{"compound": "SrBi2O4", "system": "atomically thin sheet, strained +1.5% along both in-plane axes", "method": "HSE06@PBE", "theoretical band gap [eV]": 4.11}